Calculated properties

[r2SCAN] ZrMnRbF7 in Cmcm: maximum local spin moment = 4.650 Bohr magnetons